First-principles data

γ-tungstic oxide, neutral missing tungsten atom (VW), Wyckoff position 4e at (0.47, 0.53, 0.72), W-rich limit by r2SCAN meta-GGA => total magnetic moment change ΔM 0.0 Bohr magnetons
Ga3Ru (space group P4_2/mnm), (111) surface plane, terminated by a half-occupied layer of Ga, with Ga beneath by r2SCAN meta-GGA => γ_surf 1.39 J m-2
Sc4GeS2 (space group Cmcm), dilute limit of P doping by r2SCAN meta-GGA (remark: it replaces Ge) => heat of solution ΔH_sol at the solubility limit 0.04 eV, solute relaxation volume -4.1 Å³ per solute atom
YSc3Se6 (space group P21/m), Zr on Sc's site, site 2e at 0.71 0.25 0.98, in the growth that favours it most by r2SCAN with HSE06 band edges => defect formation energy E^f for a mid-gap Fermi level -0.46 eV
BeZnSn2As4 (space group I-4), Cr on Sn's site, site 2d at 0 0.5 0.75 by r2SCAN with HSE06 band edges => E_ZPL (electron capture, initial charge 0) 0.70 eV, lattice reorganization energy λ (e⁻ capture, initial q = 0) 0.18 eV, average phonon energy for electron capture in charge state 0 25 meV, lower-bound Huang-Rhys factor for capture of an electron by the defect with charge 0 7.0, classical barrier for nonradiative electron capture in the 0 charge state 0.38 eV, peak emission energy Eem for electron capture at charge 0 (if radiative) 0.52 eV
Cu4Nb5Si4 (space group I4/m), (100) surface plane, terminated by a half-occupied layer of Si, with Nb beneath by r2SCAN meta-GGA => average surface stress (fxx + fyy)/2 (positive in tension) 2.5 N/m
C8H11NO7 (space group P-1), (10-1) surface plane, H-terminated, with H2O beneath by r2SCAN+rVV10 => average surface stress (fxx + fyy)/2 (positive in tension) 0.2 N/m
half-Heusler TiPtGe (space group F-43m), P on Ge's site by DD-RSH-CAM (remark: further charges may be stable) => E(+/0) - E_VBM 1.38 eV, E_CBM - E(+/0) 0.02 eV
Sn3SrI8 (space group R-3m) by r2SCAN+rVV10 => ionization potential (IP) of the isolated layer 6.17 eV, E_vac − E_CBM (monolayer) 3.64 eV, monolayer thickness t (top to bottom atomic plane) 3.69 angstrom, lattice strain on going from bulk to free-standing monolayer 0.0 %, d_interlayer (bulk) 7.03 angstrom, nearest atom-pair distance across the interlayer gap 4.23 angstrom
PdSeO3 (palladium selenite) (space group C2/m), chlorine incorporated on the oxygen sublattice (ClO), 4i site at (0.11, 0, 0.87), in equilibrium with the host's decomposition products by r2SCAN+rVV10 with HSE06 band edges (remark: further charges may be stable) => E_form at the VBM (q = +1) 0.84 eV, E_form at the VBM (q = 0) 2.03 eV
Mg2C (dimagnesium carbide) (space group Fm-3m), (110) surface plane, terminated by a half-occupied layer of Mg2C, with Mg2C beneath, from the bulk band edges by HSE06 hybrid DFT => IP 4.06 eV
Sc2Ba2O5 (space group C2/c), (10-1) surface plane, Ba-terminated, with 2 O beneath, from the bulk band edges by r2SCAN meta-GGA => electron affinity χ -0.17 eV
AgV(SO4)2 (space group R-3), (10-14) surface, ending in O over O and O, from the bulk band edges by r2SCAN+U => IP 6.88 eV
Ta2P (space group Pnnm), (110) surface plane, P-terminated, with Ta beneath by r2SCAN meta-GGA => vacuum work function 4.26 eV
Ag2BeSiS4 (space group I-4), Si vacancy by r2SCAN with HSE06 band edges (remark: further charges may be stable) => E(2+/+) - E_VBM 0.71 eV, E_CBM - E(2+/+) 2.67 eV, E(+/0) - E_VBM 0.90 eV, E_CBM - E(+/0) 2.49 eV, E(0/2-) - E_VBM 1.43 eV, E_CBM - E(0/2-) 1.95 eV
beta-sodium gallate, magnesium incorporated on the sodium sublattice (MgNa), at the chemical potential limit most favorable to the defect by r2SCAN with HSE06 band edges (remark: further charges may be stable) => E_form at the VBM (q = +1) -3.07 eV, E_form at the VBM (q = 0) 1.46 eV
MgNa6S4 (space group P6_3mc), chlorine incorporated on the sulfur sublattice (ClS), 6c site (0.19, 0.81, 0.6), most favorable growth conditions for this defect by r2SCAN with HSE06 band edges => defect formation energy E^f for a mid-gap Fermi level -0.31 eV
Hf4C3N (space group R-3m), (10-11) surface plane, terminated by a half-occupied layer of N, with Hf beneath by r2SCAN meta-GGA => outward displacement of the outermost N atoms relative to the slab centre -0.33 angstrom
beta-lead orthophosphate (space group R-3m) by r2SCAN+rVV10 => formation energy relative to the convex hull 5 meV/atom, cohesion energy 5.12 eV/atom, volumetric mass density 7.78 g cm⁻³, formation energy per atom including spin-orbit coupling -2.021 eV/atom [observed: Pb3(PO4)2 (C2/c): formation enthalpy -620.3 kcal/mol (single crystal, 298 K); Pb3(PO4)2 (low-temperature monoclinic, C2/c): density 7.43 g/cm³ (single crystal, X-ray density)]
Ga2SrGe2O8 (space group P2_1/c), missing germanium atom (VGe), 4e site (0.44, 0.7, 0.06) by HSE06 hybrid DFT (remark: further charges may be stable) => E(0/2-) - E_VBM 3.26 eV, E_CBM - E(0/2-) 1.88 eV, E(2-/4-) - E_VBM 4.19 eV, E_CBM - E(2-/4-) 0.96 eV
pyrochlore lanthanum hafnium oxide, (110) surface plane, terminated by a half-occupied layer of LaHf, with 2 O beneath, from the bulk band edges by HSE06 hybrid DFT => electron affinity χ -1.00 eV
ordered W0.5Mo0.5 (space group Fd-3m), neutral missing tungsten atom (VW), tungsten chemical potential at its upper limit by r2SCAN meta-GGA => energy of formation 3.39 eV
monoclinic ZrO2 (space group P21/c), Ca on Zr's site next to Cl on O's site by HSE06 hybrid DFT (remark: the host may rearrange around Ca_Zr–Cl_O(+3); Ca_Zr–Cl_O(+3) may not be converged; shallow levels aren't counted) => maximum stable defect charge q 3 e
Bi12SiO20 (bismuth silicon oxide) (space group I23), oxygen self-interstitial (O_i) by HSE06 hybrid DFT => E(2+/0) - E_VBM 0.82 eV, E_CBM - E(2+/0) 2.79 eV, E(0/2-) - E_VBM 1.54 eV, E_CBM - E(0/2-) 2.06 eV